formula, case, method, remark, result, experimental value
RhO₂ on top of AlGaN₂ (0001), -, r²SCAN with HSE06 band edges, this method failed its lab check, Schottky barrier to the conduction band 1.73 eV; Schottky barrier to the valence band 2.46 eV, -
Ta₄AlC₃ (0001)/CdP₂ (100) interface, -, r²SCAN+rVV10 with HSE06 band edges, this method failed a lab check: a barrier's change between two metals on one substrate, Schottky barrier to the conduction band 0.84 eV; Schottky barrier to the valence band 1.28 eV, -
ZrB₂(0001)/GaN(0001) interface with interstitial H, areal density 2.85 × 10¹⁴ cm⁻², HSE06, the cell has a built-in field; a lone dopant may differ; an idealized interface; the same calculation in r2SCAN failed its lab check on Si and Ge, electron Schottky barrier height 1.20 eV; SBH for holes 2.00 eV, -
ScAs (100)/NiO (100) interface, -, r²SCAN+rVV10 with HSE06 band edges, this method failed a lab check: a barrier's change between two metals on one substrate, Schottky barrier to the conduction band 2.74 eV; Schottky barrier to the valence band 1.89 eV, -
PtSe₂ (0001)/YPtSb (110) interface, -, r²SCAN+rVV10 with HSE06 band edges, this method failed a lab check: a barrier's change between two metals on one substrate, Schottky barrier to the conduction band 0.79 eV; Schottky barrier to the valence band -0.15 eV, -
BeCu on GaN(0001), -, r²SCAN with HSE06 band edges, this method failed its lab check, Schottky barrier to the conduction band 0.28 eV; Schottky barrier to the valence band 2.87 eV, -
Mo₃Ga on top of AlGaN₂ (101̄0), -, r²SCAN with HSE06 band edges, this method failed its lab check, Schottky barrier to the conduction band 1.54 eV; Schottky barrier to the valence band 2.64 eV, -
ErPt₃ on top of GaSb (001), -, r²SCAN with HSE06 band edges, this method failed its lab check; 4f levels left out, Schottky barrier to the conduction band 0.46 eV; Schottky barrier to the valence band 0.08 eV, -
I4/mcm Mo2B(001) on F-43m GaP(100), -, r²SCAN+rVV10 with HSE06 band edges, this method failed a lab check: a barrier's change between two metals on one substrate, Schottky barrier to the conduction band 1.58 eV; Schottky barrier to the valence band 0.63 eV, -
Ag on top of GaN (0001̄), -, r²SCAN with HSE06 band edges, this method failed its lab check, Schottky barrier to the conduction band 3.09 eV; Schottky barrier to the valence band 0.06 eV, "Ag on GaN: Schottky barrier for electrons 0.95 eV ((01-10) face, UHV-cleaved surface, secondary electron threshold)"
ThO₂ (110) (fluorite structure) with a Pt (111) overlayer, -, r²SCAN+rVV10 with HSE06 band edges, -, Schottky barrier to the conduction band 3.85 eV, -
Ti₃Al (202̄1)/ZnGa₂Se₄ (100) interface, -, r²SCAN+rVV10 with HSE06 band edges, this method failed a lab check: a barrier's change between two metals on one substrate, Schottky barrier to the conduction band 0.97 eV; Schottky barrier to the valence band 1.45 eV, -